Task: estimate the optB88-vdW result for a Mg(Co) center in C15 NbCo₂ (on 1 of 16 sublattice sites).
Answer: mean density of states in a window of roughly ±0.4 eV centred on EF 1.484 states/eV per atom

Task: estimate the HISS result for a Cd(Ag) center in Ag₃Sn (Pm3̄m, no. 221) (on 1 of 24 sublattice sites).
Answer: mean density of states in a window of roughly ±0.4 eV centred on EF 0.255 states/eV per atom